Calculated properties

compound; symmetry; system; theory; remark; result
Ru(0001) with a (2×2) O adlayer at quarter-monolayer coverage in hcp hollows; -; "band of the Al-C stretch of CH3 bonded to Al and Ru (mixed with the Al-O stretch of O bonded to Al and three Ru; the higher in wavenumber of 2 such; one mode per cell) at the reacting site after the step AlMe3 → AlMe2* + Me*, 1.0 nm² cell"; PBEsol; the product may have lower forms; average interatomic distance in the bonds that stretch 2.010 Å
hexagonal molybdenum phosphide; P-6m2; interstitial Cl diffusion, on the way Cl takes a site of P and pushes that atom out; r2SCAN; "not checked against measurements; the small cell strains the saddle, raising its energy; reaching this path from the most stable site may cost more"; "Em (3D diffusion, without ZPE) 2.75 eV; Em (3D diffusion, with ZPE) 2.73 eV"
In-Zn-O in the amorphous phase (In:Zn at. ratio 1:5); -; "Zn atom (bonded to 4 O; 3.15 Å from the defect) at interstitial H (charge +1; as a hydroxyl; nearest metals Zn at 2.4 Å, Zn at 2.4 Å, Zn at 2.5 Å, Zn at 2.8 Å and Zn at 2.8 Å)"; HSE06 on r2SCAN geometries; "such values missed their lab check; a learned potential made the glass"; ⁶⁷Zn NMR quadrupolar coupling parameter C_Q -27.2 MHz
hexagonal gallium nitride; P6_3mc; Cu_Ga at an a-type edge threading dislocation, Burgers vector 1/3⟨11-20⟩, line along [0001], glide plane (1-100), core structure: 8 ring, one defect per 10.4 Å of line; HSE06 on r2SCAN geometries; "the same calculation in r2SCAN missed its lab check in Si; the clean core has a lower form, which was corrected for"; "binding energy to the dislocation in charge state -1 (positive = attractive) 1.50 eV; binding energy to the dislocation in charge state 0 (positive = attractive) 1.79 eV; binding energy to the dislocation in charge state -2 (positive = attractive) 1.91 eV"
Ga-Zn-O in the amorphous phase (Ga:Zn at. ratio 2:1); -; "Zn atom (neighbours O at 1.86, 2.00, 2.09 and 2.29 Å; nearest metal Ga at 2.85 Å; 3.85 Å from the defect) at an O vacancy (charge +2; the missing O was bonded to 2 Ga and 2 Zn; nearest metals Ga at 2.1 Å, Ga at 2.3 Å, Zn at 2.4 Å, Zn at 2.7 Å and Ga at 3.6 Å)"; LAK ΔSCF on r2SCAN geometries; "not checked against measurements; a learned potential made the glass; without the cell's charged background, about 0.2 eV higher per unit of positive charge"; ΔBE(Zn 2p) relative to the Zn mean in the defect-free film 0.27 eV
ZrSi2; Cmcm; P trapped at a vacancy of Si, the lowest of the inequivalent Si sites, P next to 2 Si and 6 Zr; r2SCAN; -; "minimum P-Si distance 2.39 Å; minimum P-Zr distance 2.71 Å; P–vacancy distance (vacancy on the nearest ideal Si site) 0.07 Å"
zinc blende aluminum phosphide; -; Re replacing Al; DD-RSH-CAM; -; "d_min(Re–P), q = -1 2.31 Å; Δr(Re) from the lattice site, q = -1 0.08 Å"
the reaction Al(CH3)2Cl* → Al(CH3)2* + Cl* on Al/Ni-terminated NiAl(110) precovered with 7.5 CH3 per nm²; -; 0.94 nm² cell; harmonic transition-state theory on optB88-vdW//rev-vdW-DF2; "the same calculation in rev-vdW-DF2 missed its lab check on clean surfaces' barriers; an adsorbed state may be short-lived; the layer has a lower arrangement that the search missed; the barrier may be far too high, as the path may not begin at the reactant's lowest pose; the layer rearranges into a higher form than its reference, and a lower one may exist"; "log10 of the forward rate coefficient in s⁻¹ at 200 °C 0.2; log10 of the forward rate coefficient in s⁻¹ at 300 °C 1.9; log10 of the forward rate coefficient in s⁻¹ at 400 °C 3.1"
Si(110), with one H on each top Si atom; -; etch step (*Si)(*SiH)2SiH + Br2(g) → (*SiH)2SiHBr + *SiBr (Br2 breaking the Si-Si back bond), 1.25 nm² cell; HSE06-D3(BJ)//r2SCAN+rVV10; its k-points omit Γ, so the gap may be too wide; "calculated initial thin-slab band gap including surface states 2.51 eV; vacuum-referenced highest occupied eigenvalue of the slab prior to the step -5.54 eV; position of the slab's lowest empty level prior to reaction, with the vacuum level set to zero -3.03 eV; calculated post-step slab gap (thin slab, incl. surface states, free of gaseous products) 2.53 eV; E_HOMO of the reacted slab (E_vac = 0, any gas product removed) -5.96 eV; E_LUMO − E_vac of the slab (after the step, any gaseous product desorbed) -3.43 eV"
hydroxylated α-Al2O3(0001), with 15.3 bridging OH per nm²; -; reaction O-H* + Si(NMe2)4 → O-Si(NMe2)3* + HNMe2 (first ligand exchange), 1.37 nm² cell; r2SCAN+rVV10; -; "position of the slab's highest filled level on the vacuum scale prior to the reaction step -5.57 eV; slab ε_LUMO referenced to the vacuum level (before reaction) -0.60 eV; change in the slab's outward dipole per supercell on going from the initial surface to the saddle point 0.12 e Å; q_Hirshfeld(reacting O) at the TS -0.37 e"
elementary step SiCl2N(C(CH3)(NCH(CH3)2))(CH(CH3)2)(ads) → iPr-amd(ads) + SiCl2(ads) on NiSi(010) with Ni/Si termination, indexed with axes b < a < c; -; iPr-amd: N,N'-diisopropylacetamidinate; harmonic transition-state theory on rev-vdW-DF2; "this method missed its lab check on barriers; the surface itself rearranges"; "log10 of the forward rate coefficient in s⁻¹ at 200 °C 7.3; log10 of the forward rate coefficient in s⁻¹ at 300 °C 8.4; log10 of the forward rate coefficient in s⁻¹ at 400 °C 9.1; log10 of the site-normalized backward rate constant in s⁻¹ at unit coverages, 300 °C 0.5"
In-Ga-O in the amorphous phase (In:Ga at. ratio 1:1); -; Ga atom (bonded to 4 O at 1.83 to 1.88 Å) (the 3rd highest in coupling of 3 such), defect-free, quenched sample 8; HSE06 on r2SCAN geometries; "such values missed their lab check; a learned potential made the glass"; nuclear quadrupole coupling constant C_Q of ⁷¹Ga -18.4 MHz